{"formula": "orthorhombic ordered Zr₀.₅Ti₀.₅Si", "sg": "Amm2, No. 38", "xc": "DFT-PBEsol", "remark": "without LO-TO splitting", "highest zone-center phonon frequency [cm⁻¹]": 436}
{"formula": "trigonal Ga₂Mg₂S₂Se₃", "sg": "P3̄m1, No. 164", "xc": "r2SCAN+D3(BJ)", "hole mass (harmonic mean over directions) [m_e]": 0.567}
{"formula": "rhombohedral Ti₂ZnAl₃ intermetallic", "sg": "R3̄m, No. 166", "xc": "DFT-PBEsol", "formation energy [eV per atom]": -0.35}
{"formula": "Na2K2SSe", "sg": "P4mm", "xc": "DFT-r2SCAN", "remark": "doubtful: two programs disagree under PBEsol", "hole mass (harmonic mean over directions) [m_e]": 1.837}
{"formula": "monoclinic SnHgAg₂S₃Se", "sg": "Cm, No. 8", "case": "uniaxial strain ε = +2% along [010]", "xc": "BEEF-vdW", "energy relative to the unstrained cell [meV/atom]": 1.146, "uniaxial stress, positive in tension [GPa]": 0.684}
{"formula": "Hf3ZrAl2", "sg": "P-3m1", "xc": "MACE-MPA-0 (machine-learned potential)", "lowest optical phonon at the zone centre (negative if imaginary) [cm⁻¹]": 69.36}
{"formula": "VIr2Zn", "sg": "P4/mmm", "case": "at 8 GPa", "xc": "DFT-PBEsol", "lowest optical phonon at the zone centre (negative if imaginary) [cm⁻¹]": 96.08}
{"formula": "cubic MgNbIrZn intermetallic", "sg": "F4̄3m, No. 216", "xc": "optB88-vdW", "lowest optical phonon at the zone centre (negative if imaginary) [cm⁻¹]": 111.1}